DFT results

Within PBEsol+D3, a (110) surface slab of aluminum antimonide (AlSb) (slab thickness of about 9 Å) is found to have an IP of 4.9 eV.